Computed values

formula  functional  average volume per atom [Å³/atom]
CsCl-type ScCd  LDA  20.4